Simulation summary

Q: What does vdW-DF3-opt1 give for Hf2Zr6ON (space group Fm-3m)?
A: The V/N is 18 Å³/atom.

Task: estimate the HSE06 result for a (110)-oriented FeIr2Rh surface (space group Pmm2) (t_film = 6.5 Å) (remark: not the ground state; doubtful).
Answer: vacuum work function 5.0 eV

Q: What does LAK give for a (100)-oriented NaBGeO4 surface (space group I-4) (t_film = 9.6 Å)?
A: The conduction band minimum below the vacuum level is 3.9 eV.

Task: estimate the HSEsol result for a neutral Al-on-Ga antisite in Fe5GaAl2 (space group I4/mmm) (32-atom cell) (remark: doubtful: the cells may be in different spin or electronic states, so their differences needn't come from the stated change).
Answer: N(E) within ~0.4 eV of E_F 0.329 states/eV per atom, spin polarisation near the Fermi level -30.94 %, total magnetic moment per cell 51.07 Bohr magnetons and largest on-site spin moment 2.988 Bohr magnetons

Q: What does r2SCAN+rVV10 give for As substituting for Te in CsRbTeSe (space group P3m1) (1 in 9)?
A: The total magnetic moment per cell is 1 Bohr magnetons and the largest on-site spin moment is 0.332 Bohr magnetons.

Q: What does r2SCAN+rVV10 give for S incorporated on the Br sublattice in WOBr2I2 (space group C2/m) (with 25% sulfur)?
A: The lattice parameter a is 13.28 angstrom, the b is 3.735 angstrom, the cell parameter along the c axis is 9.046 angstrom, the mean separation between the doped site and its nearest neighbour (NN) is 2.126 angstrom and the volumetric strain based on volume per atom is -1.716 %.

Task: estimate the HSE06 result for the (110) surface of Co2Pt2NiAl (space group P4mm) (3.8 Å film).
Answer: calculated energy gap 0.0 eV

Task: estimate the r2SCAN+SOC result for a (010)-oriented La2RhSn4 surface (space group Amm2) (t_film = 11.5 Å).
Answer: vacuum work function 3.7 eV

Task: estimate the r2SCAN+SOC result for CaMg2Rh (space group Pnma).
Answer: N(E) within ~0.4 eV of E_F 0.481 states/eV per atom

Q: What does PBEsol give for SrPtCuGa2 (space group P4/nmm)?
A: The ΔE_f is -0.6 eV atom⁻¹.

Q: What does optB86b-vdW give for RbLiZnS2 (space group I-4m2)?
A: The calculated energy gap is 2.5 eV.

Q: What does HSE06 give for a (001)-oriented Ta2Pt4Ni3 surface (space group C2/m) (t_film = 22.6 Å)?
A: The calculated energy gap is 0.0 eV.

Q: What does r2SCAN+rVV10 give for Bi substituting for S in Rb2Pt3S4 (space group Fmmm) (1 in 16)?
A: The substitution energy E_sub is 2.1 eV.

Task: estimate the r²SCAN result for a (100)-oriented PdAg3 surface (space group Pmmn) (t_film = 9.3 Å).
Answer: N(E) within ~0.2 eV of E_F 0.300 states/eV per atom

Task: estimate the DD-RSH-CAM result for neutral antisite As on the P sublattice in InAl3PAs3 (space group Pmm2) (32-site supercell).
Answer: calculated largest E_g near the Fermi energy 2.033 eV and calculated energy gap between occupied and unoccupied states 2.033 eV

Q: What does r²SCAN give for a (11-20)-oriented Li3CuCl4 surface (space group R3m) (t_film = 7.6 Å)?
A: The calculated energy gap is 3.1 eV.

Q: What does PBEsol give for a (010)-oriented Tl2PdClBr3 surface (space group Amm2) (t_film = 20.2 Å)?
A: The ionization energy is 4.9 eV.

Q: What does HSE03 give for a (010)-cut slab of Ta2NbP (approximately 14 Å thick, indexed in the ordered unit cell, with V on the outermost Nb sites)?
A: The vacuum work function is 4.6 eV.

Q: What does PBEsol give for S substituting for C (site 4 of 4) in Ti4Ta3NbC8 (space group P-1) (1 in 16)?
A: The substitution energy E_sub is 0.6 eV.

Task: estimate the HSE06 result for a (010)-oriented AgBi2Se3Cl surface (space group P2_1/m) (t_film = 6.1 Å).
Answer: calculated energy gap 1.9 eV

Task: estimate the r²SCAN result for a neutral O vacancy (site 3 of 4) in Al2V2O7 (space group C2/c) (44-atom cell).
Answer: total magnetic moment per cell 10 Bohr magnetons and largest on-site spin moment 1.532 Bohr magnetons

Task: estimate the PBEsol result for CaSc4Zn5 (space group P4/mmm).
Answer: C33 105.7 GPa, C44 59.65 GPa, VRH Poisson's ratio 0.249, longitudinal wave speed c_L in a polycrystal 5.168 km s⁻¹, transverse elastic wave velocity in the polycrystal 2.988 km s⁻¹ and Debye characteristic temperature from elastic data 370.7 K

Q: What does r2SCAN+rVV10 give for Co incorporated on the Rh sublattice in Mg3Rh2PdIn3 (space group P-62m) (1 in every 6 substituted)?
A: The N(E) within ~0.4 eV of E_F is 0.432 states/eV per atom, the spin polarisation near the Fermi level is -3.75 %, the total magnetic moment per cell is 1.109 Bohr magnetons and the largest on-site spin moment is 1.415 Bohr magnetons.

Q: What does PBEsol give for Sc4Cu4PO7 (space group P-3m1) (distant dopant pair)?
A: The E_int of the pair (< 0 for attraction) is 0.348 eV.

Q: What does SG4 give for Ta substituting for Ir in IrAl3 (space group P63/mmc) (5.56% Ta)?
A: The N(E) within ~0.4 eV of E_F is 0.222 states/eV per atom.

Q: What does HSE06 give for La6SnBi (space group P4/mmm)?
A: The N(E) within ~0.4 eV of E_F is 1.032 states/eV per atom.

Q: What does r²SCAN give for a neutral Br vacancy (14-fold site) in BaHBr2 (space group P2/m) (32-site supercell)?
A: The total magnetic moment per cell is 1 Bohr magnetons and the largest on-site spin moment is 0.019 Bohr magnetons.

Q: What does optB88-vdW give for Rh incorporated on the Nb sublattice in β-niobium hemicarbide (1 in every 18 substituted)?
A: The N(E) within ~0.4 eV of E_F is 0.487 states/eV per atom.

Task: estimate the PBEsol result for the (101) surface of Ta4Mo (space group I4/mmm) (9.5 Å film).
Answer: N(E) within ~0.2 eV of E_F 1.035 states/eV per atom

Q: What does r2SCAN+D3(BJ)-ATM give for the (100) surface of VW (space group Cmmm) (10.7 Å film)?
A: The vacuum work function is 3.7 eV.

Task: estimate the r²SCAN result for Ga6P2As3Sb (space group Pmm2).
Answer: ΔE_f -0.4 eV atom⁻¹

Q: What does PET-OMat-S (machine-learned potential) give for Pb2CdSeTe2 (space group C2/m)?
A: The ΔE_f is -0.4 eV atom⁻¹.